First-principles data

With r²SCAN+rVV10, we obtain for CsBiSe$_2$ (R$\bar{3}$m, #166) a mean refractive index change per unit pressure of 9.64 10⁻³ per GPa, a maximum stress-optic coefficient of 69.61 per TPa, a largest longitudinal-mode acousto-optic figure of merit of 45.98 10⁻¹⁵ s³/kg and a maximum n⁷p²/(ρv) for Brillouin scattering of 1024 10⁻⁹ m² s/kg.

With DFT (r2SCAN), we obtain for YbAg (Pm-3m) a modulus of rigidity (G) of 23 GPa and a Young's modulus of elasticity of 60 GPa.

Calculations on CaZn(SCN)$_4$ (P1, #1) with DFT (r2SCAN) yield an E$_{form}$ of -0.22 eV atom⁻¹.

With DFT (r2SCAN), we obtain for Mg$_3$GaN$_3$ (R3m, #160) a calculated density of 3.62 g/cc and a cohesive energy E$_c$ of 3.99 eV atom⁻¹.

With r²SCAN+rVV10, we obtain for TlCuThTeSe$_2$ (Cmcm, #63) a frequency of the softest optical mode at the Brillouin-zone center of 18 cm⁻¹ and a highest Γ-point phonon frequency including LO–TO splitting of 198 cm⁻¹.

Calculations on GaBr3Cl6 (R-3) with rev-vdW-DF2 yield an E$_{form}$ of -0.53 eV atom⁻¹.

With r²SCAN+rVV10, we obtain for KInBr2 (P4/mmm) a computed bandgap energy of 1.57 eV.

Calculations on YBCl (Cmcm, #63) with r²SCAN+rVV10 yield a volume per atom of 19.7 Å³/atom.